First-principles data

We ran r2SCAN+rVV10 on rev-vdW-DF2 geometries on an ordered monolayer of the carboxylic acid C7HF5O2 (R-COOH → RCOO* + ½ H2, R = pentafluorophenyl) on pristine Ag(111) (3.97 molecules per nm², 2 per cell) (remark: not checked against measurements) and found that its SAM formation energy per molecule vs the unfunctionalized surface and gas-phase precursor (negative if exothermic) is -1.09 eV and its bare-surface work function Φ_0 is 4.53 eV.
We ran RPBE on r2SCAN geometries on substitutional zinc on an copper site in a-Cu50Ta50 (mean over sites) (remark: not checked against measurements; a learned potential made the glass; only 2 sites gave a value) and found that its E_sub (vs. bulk Zn and bulk Cu) is -0.02 eV.
When monolayer α-In2Se3-type GaInTe3 whose planes run Te, Ga, Te, In, Te from the bottom (the polar form is the one with its fourfold metal below, lowest form kept from a search in a 3×1 cell, on the polar form's lattice, space group P1) is calculated with r2SCAN+rVV10 (remark: not checked against measurements; the gap closes away from the polar form, so it's sensitive to the k-mesh; only roughly relaxed, and may have returned to the polar or another known form), the total energy minus that of the polar structure is 72.00 meV per 5-atom cell.
When the step WF6* + H* -> WF5* + HF* on Si-terminated tetragonal WSi2(112) at 7.2 H per nm² precoverage (1.24 nm² cell) is calculated with harmonic transition-state theory on r2SCAN+rVV10//rev-vdW-DF2 (remark: the same calculation in rev-vdW-DF2 missed its lab check on clean surfaces' barriers; the layer rearranges into a higher form than its reference, and a lower one may exist; only an estimate, as no saddle converged; may be too fast, as any rise to the separated fragments isn't counted), the log₁₀(k_1/s⁻¹), forward step, per site with θ = 1 for each adsorbed reactant, T = 200 °C is -15.2, the log₁₀(k_1/s⁻¹), forward step, per site with θ = 1 for each adsorbed reactant, T = 300 °C is -9.9 and the log₁₀(k_1/s⁻¹), forward step, per site with θ = 1 for each adsorbed reactant, T = 400 °C is -6.1.
We ran r2SCAN on r2SCAN+rVV10 geometries on the adsorbed product of the step O-H* + Ta(NMe2)5 → O-Ta(NMe2)4* + HNMe2 on hydroxylated anatase TiO2(001) surface (4.7 terminal OH/nm²) (coverage 0.78 per nm²) (remark: the real surface's full reconstruction is left out; the product may have lower forms) and found that its E_vac(with adsorbate) − E_vac(without adsorbate) is -1.33 eV.
We ran ωB97M-V/C-PCM//B3LYP-D4 with no outer waters and a literature proton hydration energy on the formation of [Au(C2O4)(H2O)2]⁺(aq) from [Au(C2HO4)(H2O)3]²⁺(aq) with release of H⁺ and H2O into solution (ligand, in any protonation state: oxalate) (remark: the same calculation in ωB97M-V/SMD missed its lab check) and found that its pK_a at 25 °C is -27.9.
We ran ωB97M-V//ωB97X-D3(BJ) on an intermediate of the gas-phase ligand exchange MoH(O)2Cl + AlH3 → MoH2(O)2 + AlH2Cl (singlet, whose only reacting bonds are the old Mo-Cl and the new Mo-H) (remark: not checked against measurements) and found that its ΔH(298 K) relative to separated reactants is -175.8 kJ mol⁻¹.
We ran PBEsol on HSE06 geometries on a defect pair of a Hf atom occupying an Al lattice site and a Zr atom occupying an Al lattice site (Hf_Al–Zr_Al) in alpha-aluminium oxide (charge -1, spin 1/2, about C1 symmetry, nucleus: O with 2 Al at 1.74 to 1.82 Å, 1 Hf at 2.09 Å and 1 Zr at 2.11 Å, 2.11 Å from the atom with the most spin) and found that its ¹⁷O Fermi contact term is 2.85 MHz, its anisotropic part b of the ¹⁷O hyperfine interaction (A∥ = a_iso + 2b) is -3.75 MHz, its eQV_zz/h at the ¹⁷O nucleus is -2.18 MHz and its site spin magnetisation (Voronoi-cell integration) is 0.050 electrons.
We ran HSE06 on a defect pair of a Li atom occupying a Zn lattice site and a W atom occupying an In lattice site (Li_Zn–W_In) in InGaZnO4 (indium gallium zinc oxide) (P2/m) (Ga and Zn ordered in rows, charge +1, spin 1/2, on the In site with 6 O at a mean 2.19 Å, about C1 symmetry, nucleus: O with 1 W at 2.00 Å, 1 Zn at 2.06 Å and 2 In at 2.22 to 2.24 Å, 2.0 Å from the atom with the most spin) (remark: sensitive to the k-mesh) and found that its ¹⁷O Fermi contact term is -2.98 MHz, its anisotropic part b of the ¹⁷O hyperfine interaction (A∥ = a_iso + 2b) is -6.12 MHz, its eQV_zz/h at the ¹⁷O nucleus is -0.95 MHz, its η_Q is 0.76, its site spin magnetisation (Voronoi-cell integration) is 0.047 electrons and its PAW-sphere p spin population of the atom is 0.015 electrons.
We ran LC-ωPBE-D3(BJ)/SMD//B3LYP-D4 on the wet-etch step in which aqueous OH⁻ breaks the Cd-Se bond of the CdSe cluster model Cd(OH)(H2O)2-SeH (3 further explicit waters, etchant at 1 mol/L, hydrolysis) (remark: this method missed its lab check; the metal has fewer neighbors than in many solids, so may react far more easily than its film; the metal may hold too few waters; ωB97M-V's barriers on metals are below measured ones) and found that its free energy of activation ΔG_act (25 °C, max. rise from reactants or any prior minimum) is 57.3 kJ mol⁻¹ and its log10 k (Eyring, per bond, k in s⁻¹, 25 °C, 1 M etchant) is 2.8.
When CO2 adsorbed on Al-terminated NiAl(100) is calculated with optB88-vdW//rev-vdW-DF2 (remark: the same calculation in rev-vdW-DF2 missed its lab check on binding energies), the adsorption free energy in the harmonic approximation at 200 °C and 10 Pa is -1.02 eV, the adsorption free energy in the harmonic approximation at 300 °C and 10 Pa is -0.77 eV and the adsorption free energy in the harmonic approximation at 400 °C and 10 Pa is -0.52 eV.
When Cu substituting for Ni at the coincidence interface of Si-terminated NiSi2(111) with N-terminated TiN(111) (one solute atom per 0.88 nm², matched at 7:12 surface cells, rotated by 10.9°, TiN strained by -2.8% and -2.8%) is calculated with RPBE (remark: not checked against measurements; an idealized interface, with no sites tried inside the TiN), the solute binding energy at the most stable site relative to a substitutional site in bulk NiSi2, negative if bound is -0.77 eV.
We ran PBEsol ΔSCF on r2SCAN+rVV10 geometries on a C atom (bonded to 2 H, N and C; C-N 1.49 Å, C-C 1.52 Å; one of 2 alike) of intact adsorbed Zr(NEtMe)4 on adsorbate-free Si(100) with buckled Si-Si dimers in a p(2×2) arrangement (coverage 0.42 per nm²) (remark: not checked against measurements; partly dissociated, with a bond stretched by over 18%) and found that its C 1s BE shift vs. the C bonded to C, N and 2 H in tetrakis(ethylmethylamino)zirconium vapour is -0.01 eV.
We ran RPBE//rev-vdW-DF2 on NH3* → NH2* + H* on EtCp-precovered Mo(110) (2.3 EtCp/nm²) (1.75 nm² cell) (remark: not checked against measurements) and found that its reaction energy E_rxn, non-interacting separate adsorbates is -0.63 eV.
We ran r2SCAN+rVV10 on the band of the O-H stretch of OH bonded to Hf and Zr (one mode per cell) at the reacting site after the step Hf-O-H* + Zr(NMe2)4 → Hf-O-Zr(NMe2)3* + HNMe2 (earlier: HfCl4 binds at O-H and loses Cl as HCl, then H2O replaces the grafted group's Cl with OH, releasing HCl (three times)) on (101)-oriented alpha-cristobalite SiO2 with 4.9 Q3 Si-OH surface sites per nm² (1.6 nm² cell) (remark: such values missed their lab check in r2SCAN+rVV10; the product may have lower forms) and found that its band position (harmonic approximation) is 3835 cm-1, its anharmonicity-corrected wavenumber (Morse model) is 3647 cm-1 and its harmonic frequency with H replaced by D is 2793 cm-1.
We ran rev-vdW-DF2 on SiCH3 adsorbed on Pt(111) and found that its sum of net atomic Bader charges over the adsorbate is 1.51 e, its adsorption-induced work function shift Δφ for a surface area of 1.29 nm² per adsorbate is -0.67 eV and its upper end of the adsorbate's harmonic vibrational spectrum is 3035 cm-1.
When Si-O bond cleavage in the borosilicate glass cluster model Si(OH)3-OB(OH)2 by HF together with HCl in aqueous solution (3 further explicit waters, etchant at 1 mol/L, its parts already together, associative path) is calculated with PBE0-D3(BJ)/SMD//B3LYP-D4 (remark: this method missed its lab check), the relative free energy of the product complex (PC) at 25 °C, with the sum of the isolated reactants set to zero is -3.5 kJ mol⁻¹.
When Ru occupying Co sites at the coincidence-lattice interface of B20-structured CoSi(001) against Ti-terminated TiN(111) (one solute atom per 1.15 nm², matched at 6:15 surface cells, rotated by 0°, TiN strained by 1.5% and -2.4%) is calculated with r2SCAN (remark: this method missed its lab check; an idealized interface, with no sites tried inside the TiN; r2SCAN probably overstates its magnetism; the host has moments that may be an artifact; the interface was relaxed in a higher electronic state; the conductor would break within itself first), the change in ideal work of separation per segregant atom, Rice-Wang thermodynamic model, segregant on the TiN fracture surface (negative if embrittling) is 2.28 eV and the areal change in work of separation caused by the solute (negative if embrittling), solute on the TiN fracture surface is 0.32 J m⁻².
When a Si atom (bonded to 1 H at 1.60 Å, 1 O at 1.63 Å and 2 Si at 2.33 to 2.34 Å; bonded to the added H; 0.4 Å into the Si0.75Ge0.25 from the interface) at interstitial H (charge +1; 1.4 Å into the Si0.75Ge0.25 from the interface) in a stack of SiO2/Si0.75Ge0.25(110) strained to Si is calculated with HSE06 ΔSCF (remark: atoms' shifts narrowly missed their lab check; one small model of the interface; the frozen core made Si's shifts 12% too large in test molecules), the Si 2p binding energy shift with respect to the same atom without the defect is 0.96 eV.
We ran r2SCAN+rVV10 on a slab model of the antipolar orthorhombic Pbca ZrO2 (001) surface (free-standing, 6 cation layers) (indexed on a 10.1 × 5.3 × 5.1 Å cell, bare, doped with 1 Sr for Zr and 1 O vacancy per 53 Å² cell, dopants in the outermost cation layer) (remark: this method missed its lab check; the doped film is only metastable with the dopants in the middle; includes a rearrangement of a face with the dopants in the middle) and found that its Sr segregation energy relative to the central layer of the film, negative for favorable segregation is -2.166 eV per Sr.
We ran r2SCAN+rVV10 on the reaction Si-O + CH3OH → Si-OCH3 + H-O of one molecule with one Si-O bond in amorphous Si2N2O (at one 1.64 Å bond picked as typical, with the attacked Si bonded to 1 O and 3 N, and the leaving O to 2 Si at an angle of 128° to the bond, in the product) (remark: a learned potential made the glass; other bonds change too; the attacked bond doesn't fully break) and found that its QTAIM charge of the attacked Si center is 3.13 e, its net Bader charge on the departing O is -1.52 e, its Bader charge on the O atom of the molecule is -1.40 e and its Bader charge q(H) of the transferred atom is 0.65 e.
When RuCl/RuAl(110) with mixed Al/Ru termination is calculated with r2SCAN+rVV10//rev-vdW-DF2 (remark: the same calculation in rev-vdW-DF2 missed its lab check; the slab's lower magnetic state isn't used), the energy of formation from Ru(s), HCl(g) and H2(g) is -0.19 eV.
We ran HSE06-D3(BJ)//r2SCAN+rVV10 on a neutral Be atom on Al's site in clean AlN(11-20) (1.07 nm² cell) (remark: includes a rearrangement of the surface; its k-points omit Γ, so the gap may be too wide) and found that its calculated slab band gap with Be in the top atomic layer is 1.51 eV, its E_HOMO − E_vac of the slab with Be in the top atomic layer is -6.16 eV, its LUMO of the slab with Be in the top atomic layer vs. vacuum is -4.65 eV, its calculated band gap of the slab model including surface states for Be located in the second atomic layer is 1.58 eV, its highest occupied level of the slab with Be in the second atomic layer, relative to vacuum is -6.26 eV and its bottom of the unoccupied states of the slab with Be in the second atomic layer, relative to the vacuum level is -4.68 eV.
When O vacancy with added Se near the amorphous Al2O3/amorphous InGaZnO4 interface (0.2 Å into the amorphous InGaZnO4 from interface 1) is calculated with HSE06 (remark: one site in one model; the passivant doesn't stay bonded at the defect; its depth differs with its charge), the net spin magnetic moment in charge state +4 is 0.00 μB, the shortest bond distance from the Se atom, to a neighbouring O, charge state +4 is 1.789 Å and the IAO atomic charge of Se for the defect in charge state +4 is 0.84 e.